| Compound | Space group | System | Functional | Average outward breathing displacement of the defect's nearest neighbours [Å] | Maximum atomic displacement in the host lattice [Å] |
|---|---|---|---|---|---|
| NiSiP2 | P-4m2, #115 | P(Ni) (q = 0) center, simulation box of 32 atoms | DFT-r2SCAN | 0.074 | 0.188 |
| AlIn3Zn2O8 | R-3m, #166 | Al(Zn) (q = 0) center, simulation box of 28 atoms | DFT-r2SCAN | -0.155 | 0.159 |
| La2MnPt9 | P4/mmm | neutral Pt vacancy (site 2 of 4), 24-atom cell | DFT-PBEsol | -0.019 | 0.156 |
| Mo3NbS4Se4 | Pmm2, #25 | Se(Mo) (q = 0) center (site 1 of 3), simulation box of 24 atoms | r2SCAN+D3(BJ) | 0.102 | 0.209 |
| Ir5Ta | Cmmm, #65 | Ir(Ta) (q = 0) center, simulation box of 36 atoms | DFT-r2SCAN | -0.005 | 0.035 |
| Rh3CeB2 | P6/mmm, #191 | V(Ce) (q = 0) center, simulation box of 36 atoms | DFT-PBEsol | -0.021 | 0.342 |
| CuAu2Y3Mg3 | P31m, #157 | V(Au) (q = 0) center, simulation box of 27 atoms | DFT-r2SCAN | 0.031 | 0.057 |
| Nb2Ta2SrO6 | P4/mmm, #123 | V(O) (q = 0) center (3-fold site), simulation box of 33 atoms | DFT-r2SCAN | -0.049 | 0.099 |